Formula; Case; Functional; Remark; Bader atomic charge q(Br) in the electronic ground state [e]; Br Bader charge (core-hole state, incl. hole charge) [e]; Bader electrons gained by the adsorbate upon core-hole creation (overestimates the charge transfer)
clean monoclinic ZrO₂(1̄11) surface; "Br atom (in Br3Si; bonded to Si, and to Zr of the surface) of reacted SiBr4 (split into Br3Si (on O and Zr) and Br (on Zr)), areal coverage of 0.75 per square nanometer"; r2SCAN on r2SCAN+rVV10 geometries; other products may be lower; -0.66; 0.06; 0.15